Computed values

Within r2SCAN, Pt2Al (space group Pnma) is found to have an average volume per atom of 14.6 Å3/atom.